Computed values

NaCu₂VF₇ (space group C2/m) by PBE+U => a 10.66 Å, b-axis lattice constant 7.085 Å, unit-cell edge length c 3.980 Å, lattice parameter β (conventional cell) 98.40 deg
Cd4HfSnO8 (space group P2/m) by GGA-PBE => a 5.611 Å, b-axis lattice constant 3.239 Å, unit-cell edge length c 10.29 Å, mass density 7.766 g cm⁻³, average nearest-neighbour interatomic distance 2.153 Å, lattice parameter β (conventional cell) 91.19 deg
Pt₃S₂Se₄ (space group Cm), under uniaxial strain of +2% in the [001] direction by LDA => a 11.30 Å, b-axis lattice constant 3.652 Å, unit-cell edge length c 8.059 Å, mass density 9.649 g cm⁻³, average nearest-neighbour interatomic distance 2.439 Å, minimum first-shell distance around S 2.397 Å
MnFeSn4 (space group I422) by GGA-PBE => a 6.607 Å, unit-cell edge length c 5.383 Å, mass density 8.276 g cm⁻³, average nearest-neighbour interatomic distance 2.774 Å
NbSiC₂ (space group P3m1), under uniaxial strain of +1% in the [112̄0] direction by GGA-PBEsol => a 3.206 Å, unit-cell edge length c 21.68 Å, mass density 4.961 g cm⁻³, average nearest-neighbour interatomic distance 1.963 Å, minimum first-shell distance around C 1.895 Å, maximum distance from C to its first-shell neighbors 2.163 Å
cubic K₂SnCl₆ by GGA-PBEsol => a 9.920 Å, mass density 2.787 g cm⁻³, average nearest-neighbour interatomic distance 2.675 Å; vs experiment: a = 9.98 Å (K2PtCl6 type), density = 2.71 g/cm³ (cubic)
SnZnO2 (space group P4mm) by PBE+D3(BJ) => a 3.880 Å, unit-cell edge length c 4.468 Å, mass density 5.335 g cm⁻³, average nearest-neighbour interatomic distance 2.071 Å
Hf2Zr3O10 (space group R-3m), -3% uniaxial strain along [0001] by GGA-PBE => a 3.649 Å, unit-cell edge length c 42.84 Å, mass density 7.974 g cm⁻³, average nearest-neighbour interatomic distance 2.161 Å, minimum first-shell distance around Hf 2.143 Å, maximum distance from Hf to its first-shell neighbors 2.213 Å
Mo₃O (space group P3̄1c), at p = 1.5 GPa by GGA-PBEsol => a 4.968 Å, unit-cell edge length c 9.739 Å, mass density 9.695 g cm⁻³, average nearest-neighbour interatomic distance 2.151 Å, minimum first-shell distance around O 2.146 Å, maximum distance from O to its first-shell neighbors 2.187 Å
A7 Sb, +1% (0001) biaxial strain by GGA-PBEsol => a 4.368 Å, unit-cell edge length c 10.92 Å, mass density 6.722 g cm⁻³, average nearest-neighbour interatomic distance 2.944 Å, minimum first-shell distance around Sb 2.944 Å, maximum distance from Sb to its first-shell neighbors 3.295 Å; vs experiment: unstrained Sb (grey, R-3m): density = 6.68 g/cm³ (293 K); unstrained Sb (rhombohedral, R-3m): a = 4.31, c = 11.25 Å
ZrSnS4 (space group P-4m2) by GGA-PBE => a 4.392 Å, unit-cell edge length c 6.848 Å, mass density 4.251 g cm⁻³, average nearest-neighbour interatomic distance 2.527 Å
Ni4Sn3Sb9 (space group Cm) by GGA-PBE => a 12.95 Å, b-axis lattice constant 9.287 Å, unit-cell edge length c 9.150 Å, lattice parameter β (conventional cell) 134.9 deg